{"formula": "bare rutile TiO2(110)", "case": "recoil ejection of O from the surface, kick 50° from the outward normal at a random open azimuth to the O atom, which has 2 O-Ti bonds to the surface and is outermost, 1.15 nm² cell at 0 K, one trajectory after a recoil of 11.1 eV", "xc": "r²SCAN molecular dynamics", "elevation of O relative to its starting height at an elapsed time of 7.31 fs [Å]": 0.52, "elevation of O relative to its starting height at an elapsed time of 17.29 fs [Å]": 1.03, "elevation of O relative to its starting height at an elapsed time of 34.46 fs [Å]": 1.52, "elevation of O relative to its starting height at an elapsed time of 59.36 fs [Å]": 2.04, "elevation of O relative to its starting height at an elapsed time of 83.94 fs [Å]": 2.51}
{"formula": "initially bare Ge(100), with buckled dimers (p(2×2)), then modified (added O: 3.1 per nm²)", "case": "recoil ejection of O from the surface, kick along the outward normal to the O atom, which has 2 O-Ge bonds to the surface and lies 0.13 Å below the highest atom, 1.28 nm² cell at 0 K, one trajectory after a recoil of 7.963 eV", "xc": "r²SCAN molecular dynamics", "elevation of O relative to its starting height at an elapsed time of 66.34 fs [Å]": 3.54, "elevation of O relative to its starting height at an elapsed time of 86.48 fs [Å]": 4.06}